| formula | symmetry | method | result |
|---|---|---|---|
| Ag₆ZnIn₂ intermetallic | P4₂/mnm | r²SCAN | interband ε2 at 3 eV 7.7; interband ε2 at 5 eV 3.1 |
| CrMnRh₂ intermetallic | P4/mmm | r²SCAN | interband ε2 at 0.5 eV 50; interband ε2 at 0.75 eV 55; interband ε2 at 1 eV 41; interband ε2 at 1.25 eV 42; interband ε2 at 1.5 eV 35; interband ε2 at 2 eV 27 |
| zirconium niobium antimonide (ZrNb₂Sb) | Cmcm | r²SCAN | interband ε2 at 3 eV 16; interband ε2 at 5 eV 11 |
| Ca4PtAu2 | R-3m | r²SCAN | interband ε2 at 3 eV 7.7; interband ε2 at 5 eV 4.7 |
| Co₂NiGa₈ intermetallic | Cmmm | r²SCAN | interband ε2 at 0.5 eV 84; interband ε2 at 0.75 eV 62; interband ε2 at 1 eV 38; interband ε2 at 1.25 eV 22; interband ε2 at 1.5 eV 19; interband ε2 at 2 eV 14 |
| Zr₃Ga intermetallic | Pm3̄m | r²SCAN | interband ε2 at 3 eV 16; interband ε2 at 5 eV 6.4 |
| YPd₉Zn₂ intermetallic | P4/mmm | r²SCAN | interband ε2 at 3 eV 11; interband ε2 at 5 eV 6.8 |
| ScNbRu₂ intermetallic | Fm3̄m | r²SCAN | interband ε2 at 0.5 eV 89; interband ε2 at 0.75 eV 47; interband ε2 at 1 eV 28; interband ε2 at 1.25 eV 27; interband ε2 at 1.5 eV 29; interband ε2 at 2 eV 30 |
| NdZn₁₁ intermetallic | I4₁/amd | r²SCAN | interband ε2 at 3 eV 20; interband ε2 at 5 eV 4.8 |
| calcium rhodium aluminum silicide (CaRhAl₄Si₂) | P4/mmm | r²SCAN | interband ε2 at 0.5 eV 23; interband ε2 at 0.75 eV 27; interband ε2 at 1 eV 19; interband ε2 at 1.25 eV 24; interband ε2 at 1.5 eV 28; interband ε2 at 2 eV 23 |
| MgCuIn | P-62m | r²SCAN | interband ε2 at 0.5 eV 121; interband ε2 at 0.75 eV 82; interband ε2 at 1 eV 49; interband ε2 at 1.25 eV 32; interband ε2 at 1.5 eV 20; interband ε2 at 2 eV 28 |
| CaMgGa₂ intermetallic | Pnma | r²SCAN | interband ε2 at 3 eV 14; interband ε2 at 5 eV 5.6 |
| magnesium aluminum silicide (MgAlSi) | P4/nmm | r²SCAN | interband ε2 at 0.5 eV 34; interband ε2 at 0.75 eV 35; interband ε2 at 1 eV 32; interband ε2 at 1.25 eV 21; interband ε2 at 1.5 eV 19; interband ε2 at 2 eV 7.2 |
| MgHfPdZn intermetallic | F4̄3m | r²SCAN | interband ε2 at 0.5 eV 45; interband ε2 at 0.75 eV 60; interband ε2 at 1 eV 41; interband ε2 at 1.25 eV 32; interband ε2 at 1.5 eV 16; interband ε2 at 2 eV 9.2 |
| cerium nickel silicide (Ce₃Ni₆Si₂) | Im3̄m | r²SCAN | interband ε2 at 3 eV 15; interband ε2 at 5 eV 7.3 |
| Ba₄SrAu₄ intermetallic | C2/m | r²SCAN | interband ε2 at 3 eV 0.63; interband ε2 at 5 eV 6.1 |